rev-vdW-DF2 run on Ru2Ni2CuAl5 (P2/m), -2.4% uniaxial strain along [001] finished: density of states N(E) averaged over approximately E_F ± 0.2 eV = 0.363 states/eV per atom